Calculated properties

Compound & Symmetry & System & Method & Vacuum work function [eV] \\
\hline
ScZr₄N₅ & - & (110)-oriented film, ~10 Å thick ({210} of the parent cubic lattice), outermost N replaced by C & HSE06 & 2.97 \\
full-Heusler Ni₂MnSn & - & (110) face, 8.4 Å thin film & r²SCAN & 4.45 \\
TaNi₃ & - & (0001)-oriented film, ~13 Å thick, outermost Ni replaced by Cu & HSE12 & 4.68 \\
CaMg₅Sn₆ & C2/m & (010) face, 7.2 Å thin film & PBEsol & 3.99 \\